DFT results

P adatom on free-standing monolayer 2H-MoTe<sub>2</sub> by HSE06 (remark: not checked against measurements) => formation energy when neutral (from black P) 2.92 eV
gaseous MgCl, name: magnesium monochloride by ωB97X-D3(BJ) => Mg partial atomic charge (Hirshfeld) 0.40 e, Cl partial atomic charge (Hirshfeld) -0.40 e, net Hirshfeld spin population at the Mg site 0.93, net Hirshfeld spin population at the Cl site 0.07
methyl-functionalized amorphous SiO<sub>2</sub> (model of SiOCH) with 2.8 Si-CH<sub>3</sub>/nm² and 1.4 OH/nm², reaction O-[C4H12NSi]* + MoO2Cl2 → O-MoOCl2(O[C4H12NSi])* at a full inhibitor layer of bis(dimethylamino)dimethylsilane (bound by SiMe2(NMe2)2 + H* → SiC4H12N* + C2H7N; 0.7 per nm²), in-plane cell area 1.45 nm², pressure of the gas 10 Pa by transition-state theory on optB88-vdW//r²SCAN+rVV10 (remark: not checked against measurements; from a constrained structure, not a true saddle; one patch of a glass that a learned potential made; the product can fall back, so it assumes a further step that takes 1 s; the slab may have a lower form; with estimated vibrations) => common logarithm of the net per-site reaction rate in s⁻¹ at 250 °C, competition from other reactions ignored -11.7, common logarithm of the net per-site reaction rate in s⁻¹ at 400 °C, competition from other reactions ignored -10.3, common logarithm of the net per-site reaction rate in s⁻¹ at 550 °C, competition from other reactions ignored -10.8
the gas-phase dissociative electron attachment e⁻ + SiClBr2I → SiClBrI⁻ + Br by CCSD(T)//ωB97X-D3(BJ) (remark: not checked against measurements) => thermochemical onset at 0 K 0.60 eV